## GeTiSe₃ in #148
rev-vdW-DF2 results
magnetic moment: 0.00 μB/atom

## Pt12FeNi2 in I4/m
PBEsol results
DOS near E_F (about ±0.4 eV): 1.343 states/eV per atom
spin polarization around the Fermi energy: -14.68 %
largest atomic spin magnetic moment: 3.098 μ_B